First-principles data

formula; symmetry; system; theory; remark; result
β-ZrF4(100) with one added ZrF4 unit; -; reaction Zr* + 4 F* + 3 H2O(g) → ZrF(OH)3(g) + 3 HF(g) at the added Zr atom (originally bonded to 6 F), 1.54 nm² cell; rev-vdW-DF2//r2SCAN+rVV10; r2SCAN+rVV10 missed its lab check on which materials etch; overall reaction energy, normalised to the number of atoms removed 2.99 eV
zinc-blende GaP; F-43m; vacancy of Ga next to a vacancy of P, charge 0, atom: Ga with 3 P at 2.29 to 2.31 Å, 2.9 Å from the defect; PBEsol ΔSCF on r2SCAN geometries; "such values missed their lab check, which had only other elements; one k-point can split like atoms by about 0.3 eV; less sure, as charge may have moved towards the hole"; Ga 2p XPS chemical shift relative to the defect-free host 0.63 eV
gas-phase reaction RhF6 + HCOOH → Rh(HCOO)F5 + HF; -; -; PBE0-D3(BJ)//ωB97X-D3(BJ); the same calculation in ωB97M-V missed its lab check on activation energies; enthalpy of TS 2 of 3 at 298 K relative to the separated reactants, quartet surface 71.9 kJ mol⁻¹
Q³ α-cristobalite SiO2(101) surface (4.9 SiOH nm⁻²); -; "band of the O-H stretch of hydrogen-bonded OH bonded to Si (the higher in wavenumber of 2 such; one mode per cell) at the reacting site before the step O-Mo(NMe2)3* → O-MoH(NMe2)2* + MeN=CH2 (earlier: Mo(NMe2)4 binds at O-H and loses NMe2 as HNMe2), 1.6 nm² cell"; r2SCAN+rVV10; not checked against measurements; IR band intensity per simulation cell (electric field along the surface normal) 14 km/mol
a-InGaO (In:Ga = 1:2); -; "O atom (bonded to 3 Ga; 2.83 Å from the defect) at an O vacancy holding two H (charge +2; as one H on metal and a hydroxyl; the missing O was bonded to 3 Ga; nearest metals Ga at 2.0 Å, Ga at 2.1 Å, Ga at 2.3 Å, Ga at 2.8 Å and Ga at 3.1 Å)"; r²SCAN; "such values missed their lab check; a learned potential made the glass"; "NQCC C_Q for ¹⁷O 5.61 MHz; quadrupolar asymmetry parameter ηQ 0.26"
the aqueous cleavage of the Si-O bond of SiF3-OSi(CH3)3 (a cluster model of a silylated oxide or low-k film) by water; -; 3 further explicit waters, in pure water, associative path; ωB97M-V/SMD//B3LYP-D4; "this method missed its lab check; no saddle was found, so a constrained structure stands in for it"; first transition-state free energy referenced to the reactants at infinite separation (silicon–oxygen bond formation, 25 °C) 30.6 kJ mol⁻¹
adatom of sulfur on the NbSi2(10-12) surface terminated by silicon atoms; -; 1.0 S atoms/nm², most stable site; rev-vdW-DF2; -; "S height above the topmost atoms of the clean surface 0.53 Å; distance between S and the closest Si atom 2.20 Å; distance between S and the closest Nb atom 2.51 Å; Bader charge of the sulfur atom -1.04 e"
otherwise H-terminated Si(110); -; band of the Si-Cl stretch of Cl bonded to Si (one mode per cell) at the reacting site before the step Cl* + H* → HCl(g) (at two bonded surface atoms (Si-Cl and Ge-H)), 1.3 nm² cell; r2SCAN+rVV10; -; "mean bond distance of the stretching bonds 2.087 Å; longitudinal interatomic force constant (Cartesian IFC) of the bond 12.8 eV/Å²"
an O vacancy with 2 N in place of 2 O beside it near the interface of amorphous Al2O3 on amorphous InGaZnO4; -; 5.1 Å into the amorphous Al2O3 from interface 1; HISS; "one site in one model; the defect moves or rebonds away from this site; an unsure charge correction; the same calculation in HSE06 missed its lab check"; +6/+5 trap level above the valence band edge of amorphous InGaZnO4 1.59 eV
4H-silicon carbide; -; mercury atom occupying a silicon lattice site, 4H polytype, charge +1, spin 3/2, on the hexagonal site of Si, about C3v symmetry, nucleus: C with 4 Si at 1.88 to 1.89 Å, 2.88 Å from the atom with the most spin, mean of 6 alike; HSE; -; "smallest-magnitude principal component of the carbon-13 HFC tensor 2.15 MHz; A(¹³C) principal value (second largest in magnitude) 2.26 MHz; ¹³C hyperfine principal value Azz (largest in magnitude) 6.91 MHz; core-polarization contribution to the ¹³C isotropic hyperfine coupling constant -1.63 MHz"
hydroxylated monoclinic HfO2(-111) with 2.3 terminal OH and 2.3 bridging OH per nm²; -; one impact of a neutral 50 eV Ar atom, incident along the normal, aimed at a point 0.1 Å from the highest Hf atom, on a line that passes 1.78 Å from O 0.7 Å below the top and 0.10 Å from Hf 1.7 Å below the top, slab at 0 K; r2SCAN molecular dynamics; "not checked against measurements; the pseudopotentials make the closest collision's repulsion too high; one trajectory, not a mean"; "outgoing angle of the reflected argon atom with respect to the surface normal 9 deg; θ_scat of reflected Ar (measured from the incident direction) 171 deg"
wurtzite aluminum nitride; -; platinum atom occupying an aluminum lattice site, charge +2, spin 1/2, about Cs symmetry, nucleus: Pt with 4 N at 1.97 to 2.03 Å, part of the defect and with the most spin; PBEsol on HSE06 geometries; "transition-metal guests' couplings missed their lab check; much of the isotropic part may be the PAW potential's error; the orbital term is left out, and may be large"; isotropic ¹⁹⁵Pt hyperfine coupling constant A_iso -533 MHz